DFT results

r2SCAN gives Sn3Ge (P-4m2) a mean on site force constant (Sn) of 137 N/m and a mean on site force constant (Ge) of 131 N/m.
r2SCAN gives RbClO3 (R3m) a mean on site force constant (Rb) of 30 N/m, a mean on site force constant (Cl) of 802 N/m and a mean on site force constant (O) of 266 N/m.
r2SCAN+U gives SrMoF7 (P21) a mean on site force constant (Sr) of 92 N/m, a mean on site force constant (Mo) of 718 N/m and a mean on site force constant (F) of 142 N/m.
r2SCAN predicts that DyCu4Al8 (I4/mmm) has a mean on site force constant (Dy) of 131 N/m, a mean on site force constant (Cu) of 98 N/m and a mean on site force constant (Al) of 119 N/m.
r2SCAN+U gives KV(HPO3)2 (Cmc21) a mean on site force constant (K) of 29 N/m, a mean on site force constant (V) of 329 N/m, a mean on site force constant (H) of 165 N/m, a mean on site force constant (P) of 960 N/m and a mean on site force constant (O) of 334 N/m.
r2SCAN+rVV10 gives Ba2YScS5 (Cmc21) a mean on site force constant (Ba) of 82 N/m, a mean on site force constant (Y) of 128 N/m, a mean on site force constant (Sc) of 165 N/m and a mean on site force constant (S) of 98 N/m.
r2SCAN+rVV10 predicts that KTl4I5 (Immm) has a mean on site force constant (K) of 28 N/m, a mean on site force constant (Tl) of 23 N/m and a mean on site force constant (I) of 26 N/m.
r2SCAN gives RuOF3 (P212121) a mean on site force constant (Ru) of 720 N/m, a mean on site force constant (O) of 291 N/m and a mean on site force constant (F) of 167 N/m.